Compound & Symmetry & System & Theory & Remark & Result \\
\hline
AgC2K & P4/mmm & (110) surface, t_film = 9.0 Å & r2SCAN+rVV10 & - & surface energy 0.2 J/m² \\
Ba8IrSr6 & R-3 & K(Ba) defect (12-fold site), substituted fraction x = 1/16 & HSE06 & - & density of states within about 0.4 eV of the Fermi level 1.012 states/eV per atom \\
In7Rh5 & I4mm & Va(Rh)⁰ defect (10-fold site), 36-atom simulation cell, Rh-rich chemical potentials & PBEsol & - & formation energy 1.0 eV \\
S5Sn4 & I4/m & - & WC & - & density of states within about 0.4 eV of the Fermi level 0.409 states/eV per atom \\
La2Ni3P4 & P-4m2 & Va(Ni)⁰ defect (site 2 of 3), 36-atom host supercell, chemical potentials taken from the elemental phases & PBEsol & - & formation energy 1.2 eV \\
IrO3 & R-3c & - & vdW-DF2 & doubtful: it includes the strain energy of another functional's geometry & formation energy -0.8 eV per atom \\
KO4S & P-1 & - & PBEsol & - & bulk modulus 18 GPa \\
NbCoGe & F-43m & neutral Nb vacancy, 48-atom cell & r2SCAN & - & computed widest gap near the Fermi level 0.412 eV; computed gap between filled and empty levels 0.000 eV \\